Calculated properties

With ωB97M-V/SMD//B3LYP-D4 with no outer waters, we obtain for the aqueous [Ga(S2O3)(H2O)5]⁺ ion (octahedral, singlet, ligand bound by 1 S; ligand, in any protonation state: thiosulfate) a Ga–ligand Wiberg bond order (S donor) of 0.80, a minimum Ga–water Wiberg bond order of 0.37 and a maximum Ga–OH₂ Wiberg bond index of 0.39.